Calculated properties

LDA gives Mo<sub>2</sub>Zn (P-3m1, no. 164) (remark: without LO-TO splitting) a highest phonon wavenumber at q = 0 (without LO–TO splitting) of 232 cm^-1. HSE06 gives Pd<sub>2</sub>Ta<sub>3</sub> (I4/mmm, no. 139) (+2% (001) biaxial strain) (remark: without LO-TO splitting) a highest phonon wavenumber at q = 0 (without LO–TO splitting) of 185 cm^-1. PET-OMAD-S (machine-learned potential) gives AsIn<sub>5</sub>Sb<sub>4</sub> (R3m, no. 160) (remark: without LO-TO splitting) a highest phonon wavenumber at q = 0 (without LO–TO splitting) of 204 cm^-1. r2SCAN gives Cd<sub>3</sub>S<sub>2</sub>Te (R3m, no. 160) (remark: without LO-TO splitting) a highest phonon wavenumber at q = 0 (without LO–TO splitting) of 287 cm^-1. r2SCAN predicts that Zr2MnFeRu4 (I4/mmm) (remark: without LO-TO splitting) has a highest phonon wavenumber at q = 0 (without LO–TO splitting) of 263 cm^-1. PBEsol predicts that AgCuSe<sub>4</sub>SiZn (I-4, no. 82) (+0.5% (100) biaxial strain) (remark: without LO-TO splitting) has a highest phonon wavenumber at q = 0 (without LO–TO splitting) of 391 cm^-1. PET-MAD-S 1.6 (machine-learned potential) predicts that Al<sub>3</sub>AsGaSb<sub>3</sub> (Pmm2, no. 25) (remark: without LO-TO splitting) has a highest phonon wavenumber at q = 0 (without LO–TO splitting) of 345 cm^-1. rev-vdW-DF2 predicts that hcp Ru (P63/mmc) (remark: without LO-TO splitting) has a highest phonon wavenumber at q = 0 (without LO–TO splitting) of 260 cm^-1.